crystal & space group & functional & remark & net spin moment [Bohr magnetons per atom] \\
\hline
Al1 In5 Nb1 & P2/m, no. 10 & r²SCAN & - & 0.00 \\
Al1 Be2 N1 O2 & P6$_{3}$mc, no. 186 & r²SCAN & - & 0.00 \\
Br9 K2 Ta3 & C2/m, no. 12 & HSEsol & - & 0.00 \\
Hf3P2S3 & P3m1 & r2SCAN+rVV10 & - & 0.00 \\
C9 Mo6 Re2 W1 & P321, no. 150 & r²SCAN & - & 0.00 \\
Hf1 In1 S5 Sc1 & P6$_{3}$mc, no. 186 & r2SCAN+rVV10 & - & 0.00 \\
TiRu3B2 & P21/m & r²SCAN & - & 0.00 \\
As2 Ni1 S4 & P$\bar{1}$, no. 2 & r2SCAN+rVV10 & - & 0.00 \\
La1 Mn1 O4 Rh1 & P$\bar{1}$, no. 2 & r2SCAN+U & the magnetic order is undecided & 0.55 \\
Br2 Fe3 O14 Sb7 & R3, no. 146 & r2SCAN+U+rVV10 & the magnetic order is undecided & 0.19 \\
Ga1 N5 Si1 Ti2 & P2$_{1}$/m, no. 11 & r²SCAN & - & 0.00 \\
Ge4 Hf1 Mn4 Nb3 & P$\bar{6}$2m, no. 189 & LDA & the magnetic order is undecided & 0.00 \\
Rb4Ge3Si & P-43n & r²SCAN & - & 0.00 \\
Sc3Fe3GaGe2 & P-62m & r²SCAN & the magnetic order is undecided & 0.00 \\
Al1 Ca2 W1 & P$\bar{1}$, no. 2 & r²SCAN & - & 0.00 \\
N4 Si1 Zr2 & Fd$\bar{3}$m, no. 227 & r²SCAN & - & 0.00 \\
Ag2 Mo1 Pt1 Te6 & P$\bar{1}$, no. 2 & r2SCAN+rVV10 & - & 0.00 \\
Ca1 Ga2 O5 Pt1 & P2$_{1}$/m, no. 11 & r²SCAN & - & 0.00 \\
C3 Ta1 V5 & C2/m, no. 12 & r²SCAN & - & 0.00 \\
NdCrS3 & Pnma & r²SCAN & 4f moments left out & 0.00 \\
Li1 Mg1 Mo1 N3 & Cc, no. 9 & r²SCAN & - & 0.00 \\
Hf1 Mo2 O5 & Pc, no. 7 & r²SCAN & the magnetic order is undecided & 0.02 \\
As3 La1 Li6 & Pnma, no. 62 & r²SCAN & - & 0.00 \\
Mo1 O5 Sn1 & P2$_{1}$/c, no. 14 & r2SCAN+rVV10 & - & 0.00 \\
Ni3 Sn1 Te4 & R$\bar{3}$m, no. 166 & r2SCAN+rVV10 & - & 0.00 \\
Fe1 Ge1 Li1 O4 & Pc, no. 7 & r2SCAN+U & - & 0.00 \\
As2 Cr1 Sn1 Sr1 & Pbcm, no. 57 & r2SCAN+rVV10 & - & 0.00 \\
Mo3 S7 & C2, no. 5 & r2SCAN+rVV10 & - & 0.00 \\
Ce1 N3 Ta1 & Pnma, no. 62 & B3LYP & - & 0.00 \\
Al6 N3 O1 & P3m1, no. 156 & r²SCAN & - & 0.00 \\
CaZrSe3 & Cmcm & r2SCAN+rVV10 & - & 0.00 \\
Mg1 Nb2 Ti1 & Fm$\bar{3}$m, no. 225 & r²SCAN & the magnetic order is undecided & 0.45 \\